Computed values

Within PW91, Al4CuRh (I422) is found to have a density of states within about 0.4 eV of the Fermi level of 0.421 states/eV per atom.
Within LDA, Al6PAs2Sb3 (Pm) is found to have a hole mass (harmonic mean over directions) of 0.300 m_e.
Within PBE+D3(BJ), the V_Se^× defect (site 3 of 3) in ordered In0.5Ga0.5S0.25Se0.75 (P3m1) (32-atom supercell) is found to have a computed widest gap near the Fermi level of 0.241 eV and a computed gap between filled and empty levels of 0.197 eV.
TiSiC2 (P6_3mc) was studied in PBEsol (remark: doubtful: it includes the strain energy of another functional's geometry), where its formation energy equals -0.10 eV per atom.
Within revPBE, the Hg_Al defect (next to 2 Ag, 6 Al and 4 Ta) in Al5AgTa2 (P4/mmm) (sublattice concentration 1/20) (remark: doubtful: it includes the strain energy of another functional's geometry) is found to have a substitution energy of 0.44 eV.
Within SevenNet-0 (machine-learned potential), InSbTe3 (R3m) (remark: doubtful: it includes the strain energy of another functional's geometry) is found to have a formation energy of -0.22 eV per atom.
BaN2 (C2/c) was studied in r2SCAN, where its density of states within about 0.2 eV of the Fermi level equals 0.476 states/eV per atom.
An isolated sheet of ordered Sn0.5Ge0.5SSe (C2/m) (2 layers thick) was studied in LDA, where its cleavage energy equals 0.19 J/m².